Calculated properties

Calculations on Hf-site Ti next to the H interstitial in ordered Hf0.5Zr0.5O2 [Pc] (polar orthorhombic phase, Hf and Zr in alternate (001) planes, charge -3, spin 1, about C1 symmetry, nucleus: O with 1 Hf at 2.00 Å, 1 Zr at 2.08 Å and 1 Ti at 2.22 Å, 2.22 Å from the atom with the most spin) with r²SCAN on HSE06 geometries (remark: in a test radical the isotropic part was over 25% off the all-electron value) yield an isotropic hyperfine interaction with the oxygen-17 nucleus of -0.69 MHz and an axial component of the ¹⁷O hyperfine tensor, (A∥ − A_iso)/2 of -0.70 MHz. Calculations on Hf-site La next to Hf-site Si in ferroelectric orthorhombic HfO2 (charge 0, spin 1/2, about C1 symmetry, nucleus: O with 3 Hf at 2.06 to 2.12 Å, 2.56 Å from the atom with the most spin) with DD-PBE0 on HSE06 geometries (remark: a lower, rearranged state exists; the electron may be partly the host's own) yield an isotropic hyperfine interaction with the oxygen-17 nucleus of -8.08 MHz, an axial component of the ¹⁷O hyperfine tensor, (A∥ − A_iso)/2 of -8.51 MHz, an e²qQ/h for ¹⁷O of 1.62 MHz and a Voronoi spin population of the atom of 0.048 electrons. With HSE, we obtain for Al-site Zn next to the H interstitial in alpha-Al2O3 (charge +1, spin 1/2, about C1 symmetry, nucleus: O with 3 Al at 1.87 to 1.90 Å and 1 Zn at 2.23 Å, 2.63 Å from the atom with the most spin) an isotropic hyperfine interaction with the oxygen-17 nucleus of -6.64 MHz, an axial component of the ¹⁷O hyperfine tensor, (A∥ − A_iso)/2 of -6.53 MHz, an e²qQ/h for ¹⁷O of 2.91 MHz, a quadrupolar asymmetry parameter ηQ of 0.12, a Voronoi spin population of the atom of 0.036 electrons and a s-orbital spin population in the atom's PAW sphere of 0.001 electrons.